Calculated properties

Q: What does LAK on r²SCAN geometries give for an O atom (neighbours Ga at 1.86 Å (which has 4 O), Ga at 1.89 Å (3 O), Zn at 1.96 Å (4 O); 2.89 Å from the defect) at an O vacancy (charge +1; the missing O was bonded to 1 Ga and 2 Zn; nearest metals Ga at 1.8 Å, Zn at 2.1 Å, Zn at 2.1 Å, Zn at 3.2 Å and Zn at 3.5 Å) in a-InGaZnO₄ obtained at a quenching rate of 3 K ps⁻¹ (remark: a learned potential made the glass; this form is never the stable one in HSE06)?
A: The net s spin on the atom (in its PAW sphere) is 0.008 electrons and the net p spin on the atom (in its PAW sphere) is 0.052 electrons.